DFT results

* gaseous tris(tert-butyl)aluminium (Al(tBu)3), C atom (bonded to 3 H and C; one of 9 alike), isolated molecule: r2SCAN ΔSCF on r2SCAN+rVV10 geometries (remark: its lab check passed, but lacked some of these elements) C 1s core ionization energy (vacuum-level reference, calibrated using one measured peak) 290.04 eV, shift in C 1s core ionisation energy relative to carbon attached to 4 H in CH4 gas -0.80 eV, ΔBE_initial(C 1s) vs. C bonded to 4 H in CH4(g) 0.18 eV, C 1s core-level shift minus its initial-state part, relative to C bonded to 4 H in gas-phase CH4 -0.98 eV
* (0001)-oriented α-Al2O3 with its surface hydroxylated to 15.3 bridging OH per nm², C atom (in C6H16HfN2; bonded to 3 H and C; one of 2 alike) of the adsorbed product of the step O-H* + O-Hf(NEtMe)3* → (O)2Hf(NEtMe)2* + HNEtMe (earlier: Hf(NEtMe)4 binds at O-H and loses NEtMe as HNEtMe), surface concentration Γ = 0.73 nm⁻²: HSE06 ΔSCF on r2SCAN+rVV10 geometries (remark: its lab check passed, but had no case like this; the product may have lower forms) C 1s XPS peak position on a binding-energy scale zeroed at the adsorbate-free surface's vacuum level and calibrated with one measured line 288.92 eV
* clean TiN(100), C atom (bonded to O and Co) of intact adsorbed CoCp(CO)2, surface concentration Γ = 0.86 nm⁻²: RPBE ΔSCF on r2SCAN+rVV10 geometries (remark: its lab check passed, but had no case like this; partly dissociated, with a bond stretched by over 18%) carbon 1s electron binding energy below the Fermi level after calibration against a single experimental peak 285.92 eV
* gaseous vinyltrimethylsilane (SiMe3(vinyl)), C atom (bonded to H, C and Si), molecule in isolation: HSE06 ΔSCF on r2SCAN+rVV10 geometries C 1s core ionization energy (vacuum-level reference, calibrated using one measured peak) 289.81 eV, shift in C 1s core ionisation energy relative to carbon attached to 4 H in CH4 gas -1.03 eV
* gaseous bis(N,N'-diisopropylacetamidinato)magnesium (Mg(iPr-amd)2), C atom (bonded to 2 N and C; one of 2 alike), isolated molecule: PBEsol ΔSCF on r2SCAN+rVV10 geometries (remark: its lab check passed, but lacked some of these elements) C 1s core ionization energy (vacuum-level reference, calibrated using one measured peak) 291.61 eV, shift in C 1s core ionisation energy relative to carbon attached to 4 H in CH4 gas 0.77 eV
* OH-terminated amorphous HfO2 (6.7 OH nm⁻²), C atom (in C5HF6O2; bonded to O and 2 C; one of 2 alike) of reacted hexafluoroacetylacetone (enol) (split into C5HF6O2 (on Hf) and H (on O)), surface concentration Γ = 0.84 nm⁻²: PBEsol ΔSCF on r2SCAN+rVV10 geometries (remark: its lab check passed, but had no case like this; one small patch, and a learned potential made the glass; other products may be lower; less sure, as electrons probably drifted into a level that the hole pulls down) C 1s XPS peak position on a binding-energy scale zeroed at the adsorbate-free surface's vacuum level and calibrated with one measured line 291.87 eV
* α-cristobalite SiO2(101) surface with 4.9 single silanol groups per nm², C atom (in C9H17HfN2O3; bonded to H and 2 C; C-C 1.34 to 1.48 Å) of the adsorbed product of the step O-Hf(C5H5)(NMe2)2* + O3 → O-Hf(NMe2)2(C5H5O3)* (earlier: HfCp(NMe2)3 binds at O-H and loses NMe2 as HNMe2), surface concentration Γ = 0.61 nm⁻²: r2SCAN ΔSCF on r2SCAN+rVV10 geometries (remark: its lab check passed, but had no case like this; the product may have lower forms) C 1s XPS peak position on a binding-energy scale zeroed at the adsorbate-free surface's vacuum level and calibrated with one measured line 290.03 eV
* O-covered Mo(110) (0.50 ML, threefold sites, 2×1), C atom (in C4H10Al; bonded to 3 H and C; one of 2 alike) of reacted AlEt3 (split into C4H10Al (on O) and C2H5 (on Mo)), surface concentration Γ = 0.89 nm⁻²: PBEsol ΔSCF on r2SCAN+rVV10 geometries (remark: its lab check passed, but had no case like this; other products may be lower) carbon 1s electron binding energy below the Fermi level after calibration against a single experimental peak 284.19 eV
* hydroxylated monoclinic ZrO2(-111), with 4.5 bridging OH per nm², C atom (in C7H11HfN; bonded to H, 2 C and Hf; one of 5 alike) of the adsorbed product of the step O-H* + O-Hf(C5H5)(NMe2)2* → (O)2Hf(C5H5)(NMe2)* + HNMe2 (earlier: HfCp(NMe2)3 binds at O-H and loses NMe2 as HNMe2), coverage 0.75 per nm²: HSE06 ΔSCF on r2SCAN+rVV10 geometries (remark: its lab check passed, but had no case like this; the product may have lower forms) C 1s XPS peak position on a binding-energy scale zeroed at the adsorbate-free surface's vacuum level and calibrated with one measured line 289.60 eV
* gaseous bis(1-dimethylamino-2-propoxo)nickel (Ni(dmap)2), C atom (bonded to 3 H and N; one of 4 alike), molecule in isolation: r2SCAN ΔSCF on r2SCAN+rVV10 geometries (remark: its lab check passed, but lacked some of these elements) C 1s core ionization energy (vacuum-level reference, calibrated using one measured peak) 291.03 eV, shift in C 1s core ionisation energy relative to carbon attached to 4 H in CH4 gas 0.19 eV, ΔBE_initial(C 1s) vs. C bonded to 4 H in CH4(g) 1.10 eV, C 1s core-level shift minus its initial-state part, relative to C bonded to 4 H in gas-phase CH4 -0.91 eV
* Cl-covered Si(100)-p(2×1) with all dimers doubly occupied (one Cl per dimer Si), C atom (in C4H10AlO; bonded to 3 H and C; one of 2 alike) of reacted AlMe2(OiPr) (split into C4H10AlClO (with Cl from the slab, with no bond to the surface) and CH3 (on Si)), surface concentration Γ = 0.85 nm⁻²: PBEsol ΔSCF on r2SCAN+rVV10 geometries (remark: its lab check passed, but had no case like this; other products may be lower) C 1s XPS peak position on a binding-energy scale zeroed at the adsorbate-free surface's vacuum level and calibrated with one measured line 289.44 eV
* clean Pt(111) surface, C atom (in C5H5; bonded to H and 2 C, and to Pt of the surface; one of 5 alike) of the adsorbed product of the step RuCp2 → Ru(C5H5)* + C5H5*, surface concentration Γ = 0.94 nm⁻²: r2SCAN ΔSCF on r2SCAN+rVV10 geometries (remark: its lab check passed, but had no case like this; the program warned about the relaxation's electronic state; the product may have lower forms) carbon 1s electron binding energy below the Fermi level after calibration against a single experimental peak 284.35 eV